germanium selenide (GeSe), two-dimensional crystal by HSE → electron affinity 3.3 eV